Computed values

aqueous [WO3(C2H4O2)(H2O)]²⁻, distorted octahedral, singlet, ligand bound by 2 alcohol O; ligand, in any protonation state: ethylene glycol by B3LYP-D4/C-PCM with no outer waters -> largest harmonic wavenumber 3840 1/cm
[Y(C$_{4}$H$_{5}$O$_{6}$)(H$_{2}$O)$_{6}$]²⁺ complex in water, dodecahedral, singlet, ligand bound by 1 alcohol OH and 1 carboxyl O, protonated at alcohol O, carboxyl O and coordinated alcohol O; ligand, in any protonation state: L-tartrate by B3LYP-D4/C-PCM with no outer waters -> largest harmonic wavenumber 3837 1/cm
neutral complex [Zn(CH$_{2}$N$_{5}$)(OH)(H$_{2}$O)$_{3}$] in water, distorted trigonal bipyramidal, singlet, ligand bound by 1 ring N; ligand, in any protonation state: 5-aminotetrazolate by B3LYP-D4/C-PCM with no outer waters -> largest harmonic wavenumber 3830 1/cm
aqueous [Ga(C6H19N4)(OH)(H2O)2]³⁺, octahedral, singlet, ligand bound by 3 amine N, protonated at amine N; ligand, in any protonation state: triethylenetetramine by B3LYP-D4/C-PCM with no outer waters -> largest harmonic wavenumber 3807 1/cm
aqueous [Cd(SO4)(OH)(H2O)3]⁻, distorted trigonal bipyramidal, singlet, ligand bound by 1 sulfuryl O; ligand, in any protonation state: sulfate by B3LYP-D4/C-PCM with no outer waters -> largest harmonic wavenumber 3830 1/cm
aqueous [Cd(C2H7NO)(OH)(H2O)4]⁺, octahedral, singlet, ligand bound by 1 amine N, protonated at alcohol O; ligand, in any protonation state: ethanolamine by B3LYP-D4/C-PCM with no outer waters -> largest harmonic wavenumber 3833 1/cm
aqueous [V(C$_{6}$H$_{4}$O$_{2}$)(H$_{2}$O)$_{4}$]⁺ ion, octahedral, triplet, ligand bound by 2 phenolic O; ligand, in any protonation state: catecholate by B3LYP-D4/C-PCM with no outer waters -> largest harmonic wavenumber 3820 1/cm
[Ga(C$_{5}$H$_{8}$NO$_{2}$)(H$_{2}$O)$_{4}$]²⁺ complex in water, octahedral, singlet, ligand bound by 1 amine N and 1 carboxyl O; ligand, in any protonation state: L-prolinate by B3LYP-D4/C-PCM with no outer waters -> largest harmonic wavenumber 3796 1/cm
aqueous [Fe(C10H12N2O8)]²⁻, distorted octahedral, quintet, ligand bound by 2 amine N and 4 carboxyl O; ligand, in any protonation state: ethylenediaminetetraacetate by B3LYP-D4/C-PCM with no outer waters -> largest harmonic wavenumber 3120 1/cm
[V(NH$_{3}$)(H$_{2}$O)$_{5}$]²⁺ complex in water, octahedral coordination, spin quartet by B3LYP-D4/C-PCM with no outer waters -> largest harmonic wavenumber 3825 1/cm
aqueous [As(H2PO4)2(OH)4]⁻, octahedral, singlet, ligand bound by 2 phosphoryl O, protonated at phosphoryl O ×4; ligand, in any protonation state: phosphate by B3LYP-D4/C-PCM with no outer waters -> largest harmonic wavenumber 3771 1/cm
triply charged cation [Cu(NH$_{3}$)$_{2}$(H$_{2}$O)$_{4}$]³⁺ in water, octahedral coordination, spin triplet by B3LYP-D4/C-PCM with no outer waters -> largest harmonic wavenumber 3789 1/cm